| Crystal | Symmetry | System | Functional | Remark | Result |
|---|---|---|---|---|---|
| ScPtAu | No. 107 | Ti-for-Sc substitution, 20% Ti | WC | - | density of states within about 0.4 eV of the Fermi energy 0.470 states/eV per atom |
| Mg2MnCoNi4N2 | I4/mmm | - | DFT-r2SCAN | not the ground state | D$_{calc}$ 6.323 g/cm^3; mean nearest-neighbour (NN) spacing 2.062 Å; lattice parameter along the a axis 5.424 Å; length of lattice vector c 7.592 Å; mean separation ⟨d⟩ between cobalt and its 2 closest neighbors 1.878 Å; mean separation ⟨d⟩ between manganese and its 2 closest neighbors 1.918 Å |
| Ni$_{4}$ZnO$_{5}$ | - | film with its surfaces parallel to the (001) planes, about 7 Å thick ({110} on the underlying cubic axes) | DFT-HSE06 | not the ground state; doubtful | VBM depth below vacuum 4.1 eV |
| (001) Ca$_{2}$AgIn surface | No. 51 | 10.5 Å film | DFT-PBEsol | - | WF 3.4 eV |
| MgRhZn | No. 107 | Li-for-Mg substitution, 1 in 9 | DFT-r2SCAN | doubtful | substitution energy 0.4 eV |
| (11-20) WMo$_{2}$Ru$_{3}$ surface | No. 187 | 4.1 Å film | DFT-PBEsol | - | WF 4.2 eV |
| Sr4AuZn3 | Pmm2 | neutral Xe interstitial, 32-atom cell | DFT-HSE06 | - | density of states within about 0.4 eV of the Fermi energy 0.631 states/eV per atom |
| Ca3Ir4Sn4 | I-43m | (100) surface, 8.0 Å film | DFT-r2SCAN | - | surface energy σ 1.4 J/m^2 |
| (110) NbPd surface | No. 123 | 7.9 Å film | DFT-PBEsol | - | calculated bandgap 0.0 eV |
| Hf$_{3}$VS$_{8}$ | No. 10 | neutral S monovacancy (site 3 of 4), 24-atom cell | r2SCAN+D3(BJ) | - | mean radial shift ⟨Δr⟩ of the defect's first neighbours (negative if inward) 0.049 Å; maximum atomic displacement in the host lattice 0.054 Å |
| MoTlOI4 | C2 | sheet, 2 layers | DFT-HSE06 | not the ground state | net magnetic moment μ 0.1 μ_B/atom |
| Ta15Ru | Pm-3m | neutral Ta vacancy (site 4 of 4), 32-atom cell | DFT-r2SCAN | - | maximum atomic displacement in the host lattice 0.180 Å |
| Ti3AuC | Cmcm | N substituting for C, 1 in 6 | r2SCAN+SOC | doubtful: it includes the strain energy of another functional's geometry | substitution energy -2.0 eV |
| HfTiVSi$_{2}$Ge | No. 59 | - | DFT-PBEsol | - | D$_{calc}$ 7.512 g/cm^3; mean nearest-neighbour (NN) spacing 2.559 Å; lattice parameter along the a axis 3.637 Å; lattice parameter b 4.401 Å; length of lattice vector c 11.22 Å; mean separation ⟨d⟩ between titanium and its 12 closest neighbors 2.826 Å |
| Ga6PAs3Sb2 | C222 | neutral Sb vacancy, 24-atom cell, from the pure elements | TM | doubtful: it includes the strain energy of another functional's geometry | E$_{f}$ 2.8 eV |
| (100) Ti$_{3}$GaN surface | No. 127 | 8.5 Å film | DFT (LDA) | - | WF 2.8 eV |
| (110) Au$_{5}$Cu$_{3}$ surface | No. 123 | 6.0 Å film | AM05 | doubtful | density of states within about 0.2 eV of the Fermi energy 0.310 states/eV per atom |
| K$_{4}$ZnCdPbSn | No. 8 | - | DFT-r2SCAN | - | heat of formation -0.3 eV atom⁻¹ |
| Li3Ag4Au4 | Cm | - | DFT-r2SCAN | - | D$_{calc}$ 11.36 g/cm^3; mean nearest-neighbour (NN) spacing 2.818 Å; lattice parameter along the a axis 9.045 Å; lattice parameter b 4.064 Å; length of lattice vector c 10.20 Å; angle between the a and c axes of the conventional cell 104.7 deg |
| H$_{3}$CdSI$_{3}$ | No. 1 | - | r2SCAN+D3(BJ) | - | heat of formation -0.5 eV atom⁻¹ |
| NaGaAs | C2/m | - | HISS | - | calculated direct band gap 1.195 eV |
| ilmenite-type zinc tin trioxide | - | Se-for-Sn substitution, 1 in 8 | DFT (LDA) | doubtful: it includes the strain energy of another functional's geometry | substitution energy 3.9 eV |
| Cd$_{4}$HgZnTe$_{6}$ | No. 146 | neutral Te interstitial, 24-atom cell | DFT-HSE06 | - | maximum atomic displacement in the host lattice 1.393 Å |
| LaPtGe$_{3}$ | No. 10 | Al-for-Ge substitution (site 2 of 3), 16.7% Al | DFT (LDA) | - | density of states within about 0.4 eV of the Fermi energy 0.416 states/eV per atom |
| (010) AuAg$_{5}$Zn$_{6}$ surface | No. 65 | 6.6 Å film | DFT-r2SCAN | doubtful | density of states within about 0.2 eV of the Fermi energy 0.342 states/eV per atom |
| Si | Ia-3 | Ge substituting for Si, 1 in 64 | r2SCAN+SOC | doubtful: it includes the strain energy of another functional's geometry | substitution energy 0.2 eV |
| SrCd$_{2}$ | No. 74 | - | MACE-MPA-0 (machine-learned potential) | - | heat of formation -0.4 eV atom⁻¹ |
| (100) Rh$_{4}$CoNi$_{5}$ surface | No. 12 | 12.8 Å film | DFT-HSE06 | doubtful: the run may have ended in a false, metastable or unconverged electronic or spin state | net magnetic moment μ 1.2 μ_B/atom |
| WCr5 | P-1 | - | optB88-vdW | - | density of states within about 0.4 eV of the Fermi energy 0.774 states/eV per atom |
| Ca$_{3}$Mg$_{5}$C$_{16}$ | No. 69 | - | DFT-PBEsol | - | heat of formation 0.4 eV atom⁻¹ |
| Zr$_{3}$Cu$_{4}$Ge$_{2}$ | No. 157 | Li-for-Cu substitution (9-fold site), 1 in 12 | SevenNet-0 (machine-learned potential) | - | substitution energy 0.4 eV |
| AlB2-type yttrium diboride | No. 191 | Ga-for-B substitution, 1 in 16 | vdW-DF3-opt1 | - | density of states within about 0.4 eV of the Fermi energy 0.345 states/eV per atom |